DFT results

PBEsol+DMFT run on SnIrFeMn [Pmmm] finished: largest lasting moment of a d shell in the paramagnet = 3.323 μB, largest instantaneous moment of a d shell = 3.524 μB
PBEsol+DMFT run on WMo2C3 [Amm2] finished: largest lasting moment of a d shell in the paramagnet = 0.049 μB, largest instantaneous moment of a d shell = 1.702 μB, mass enhancement of the quasiparticles = 1.043
PBEsol+DMFT run on Sn2Ni [Fm-3m] finished: largest lasting moment of a d shell in the paramagnet = 0.037 μB, largest instantaneous moment of a d shell = 0.956 μB, mass enhancement of the quasiparticles = 1.134
PBEsol+DMFT run on AlAgCo2 [Fmmm] finished: largest lasting moment of a d shell in the paramagnet = 1.058 μB, largest instantaneous moment of a d shell = 1.630 μB, mass enhancement of the quasiparticles = 3.509